First-principles data

* B4P2AsSb in Amm2, at 5 GPa: HSE12 calculated bandgap energy 1.47 eV
* Li2PbGeS3Se in Cm, -2% biaxial strain in the (010) plane: DFT-HSE06 calculated bandgap energy 2.77 eV